Calculated properties

With GGA-PBE, we obtain for anti-Ruddlesden-Popper Sr4Sb2O (remark: without LO-TO splitting) an ω_max(Γ) of 284 cm-1.

With GGA-PBE, we obtain for c-hafnia an energy relative to the Pca21 phase of 57.09 meV per atom.

With GGA-PBE, we obtain for intermetallic FePtNi2 in #156 a DOS within ~0.2 eV of E_F of 1.201 states/eV per atom, a mean Fermi speed of 2.569 10⁵ m/s, a spin polarization around the Fermi energy of -69.25 %, a maximum site-projected spin moment of 2.807 μ_B, an intraband plasma frequency ω_p (isotropic average) of 5.569 eV and an in-plane Drude plasma frequency of 6.189 eV.

Calculations on zirconium niobium nitride (ZrNbN2) in #123 (uniaxially strained by -2% along [110]) with GGA-PBE yield a mean lateral strain ε_lat of 0.357 %.

With GGA-PBE, we obtain for B1 calcium selenide a cell volume per atom of 27 Å³/atom.

Calculations on CdZn4SSe4 in Imm2 with GGA-PBEsol yield a hole conductivity effective mass (directional harmonic mean) of 0.242 m0.

With MACE-MPA-0 (machine-learned potential), we obtain for gallium aluminum nitride (Ga3AlN4) in #38 (uniaxially strained by +2% along [010]) a cell volume per atom of 12 Å³/atom.

With GGA-PBE, we obtain for a 2D sheet of Ga2Bi2SeTe2S3 an avg. NN distance r_NN of 2.643 angstrom, a distance between the outermost atomic planes of 7.050 angstrom, an a-axis lattice constant of 3.877 angstrom, a lattice constant b of 7.123 angstrom and a mean first-shell distance ⟨R⟩ for the Ga site of 2.673 angstrom.

Calculations on CrMoB8 in C2/m with GGA-PBEsol yield a DOS within ~0.2 eV of E_F of 0.105 states/eV per atom.

With r2SCAN meta-GGA, we obtain for cubic Laves phase Ir2Sr a cell volume per atom of 19 Å³/atom.

Calculations on NiPd in P-3m1 with LAK yield a DOS within ~0.2 eV of E_F of 1.520 states/eV per atom, a mean Fermi speed of 2.258 10⁵ m/s, a spin polarization around the Fermi energy of -81.41 % and a maximum site-projected spin moment of 0.937 μ_B.

Calculations on barium copper ruthenium arsenide (BaCuRuAs2) in #119 ((001)-plane biaxial strain: +1%) with GGA-PBE yield a computed bandgap of 0.0 eV.

Calculations on Sr2ScNbO6 in I4/m (-1.5% uniaxial strain along [100]) with GGA-PBEsol yield a computed E_g (direct) of 3.105 eV.

With SevenNet-l3i5 (machine-learned potential), we obtain for intermetallic Fe6CoPt in #123 a compression modulus of 242 GPa.

With r2SCAN meta-GGA, we obtain for titanium molybdenum sulfide (TiMoS3) in #11 ((001)-plane biaxial strain: -2.25%) a cell volume per atom of 16 Å³/atom.

With revTPSS, we obtain for Zn2CaNSb in #47 (1.5 GPa) a computed bandgap of 0.0 eV.

With PET-OMat-S (machine-learned potential), we obtain for intermetallic Pd3AuSn2 in #164 (uniaxially strained by +2% along [1-100]) an elastic strain energy of 1.168 meV per atom and a uniaxial stress (+ tensile, − compressive) of 1.018 GPa.

Calculations on NbZrSiN in #160 with MACE-MPA-0 (machine-learned potential) yield a lowest optical-branch frequency at the BZ center (negative for an imaginary mode) of 104.1 cm-1.

Calculations on barium zirconium tin oxide (Ba2ZrSnO6) in #123 ((100)-plane biaxial strain: -1.5%) with GGA-PBEsol (remark: without LO-TO splitting) yield an ω_max(Γ) of 757 cm-1.

Calculations on a 2D sheet of gallium(II) sulfide (GaS) with r2SCAN meta-GGA yield an electron affinity χ of 3.7 eV.

Calculations on MgCdZn2S4 in P3m1 with AM05 (remark: doubtful: it includes the strain energy of another functional's geometry) yield a formation energy of -0.8 eV atom⁻¹.

Calculations on PbVBO4 in Cmce with PBE+U yield a maximum site-projected spin moment of 1.910 μ_B.

Calculations on Zr3N in R-3c (-0.75% biaxial strain in the (0001) plane) with GGA-PBEsol (remark: without LO-TO splitting) yield an ω_max(Γ) of 521 cm-1.

Calculations on GaSbP2 in P-4m2 with PET-OMAD-S (machine-learned potential) yield a formation energy of 0.1 eV atom⁻¹.